Calculated properties

Task: estimate the r²SCAN+rVV10 result for the reaction Ru(dmbd)(CO)3 → Ru(dmbd)(CO)2* + CO (Ru(dmbd)(CO)3 = tricarbonyl(2,3-dimethylbutadiene)ruthenium) on Si(100)-(2×1) with one Si–NH₂ and one Si–H per dimer and all Si–NH₂ sites along the same edge of the row (lateral cell area: 1.18 nm²).
Answer: Ru–N separation at the saddle point for the bond that forms 2.77 Å, dTS(Ru–C) of the bond cleaved in the reaction 2.72 Å, lower bound on the saddle-point imaginary frequency 110 cm-1 and ZPE correction to the transition-state energy, relative to the separated reactants -0.03 eV